DFT (r2SCAN) predicts that Tb2ZrAl9(112) surface [P4/mmm] has a surface energy γ of 1.42 J/m^2.

DFT (r2SCAN) gives CoSi15N32 [R-3] a bulk modulus of 348 GPa.

DD-r2SCANH with spin-orbit coupling predicts that rock-salt SrO [Fm-3m] has an energy by which the lowest direct gap exceeds the band gap with the DD-r2SCANH functional of 0.08 eV.

DFT (r2SCAN) gives YMnAl(103) surface [Imma] a WF of 3.51 eV.